Computed values

[DFT (r2SCAN)] orthorhombic Al₂RhO₅ [Cmcm]: highest magnetic moment on any atom = 0.22 Bohr magnetons, saturation magnetization = 0.00 T, energy of the lowest non-ferromagnetic order relative to the ferromagnetic state = -12 meV per magnetic atom
[DFT (r2SCAN)] orthorhombic CrNiC [Pmc2₁]: highest magnetic moment on any atom = 1.52 Bohr magnetons, saturation magnetization = 0.00 T, unsigned degree of spin polarisation at EF = 0.00 %, energy of the lowest non-ferromagnetic order relative to the ferromagnetic state = -100 meV per magnetic atom